compound, symmetry, theory, elastic stiffness constant C11 [GPa], elastic stiffness constant C12 [GPa], elastic stiffness constant C13 [GPa], elastic stiffness constant C22 [GPa], elastic stiffness constant C23 [GPa], elastic stiffness constant C33 [GPa]
CoGeAs, P21/c, r2SCAN, 185, 63.3, 72.6, 275, 91.6, 282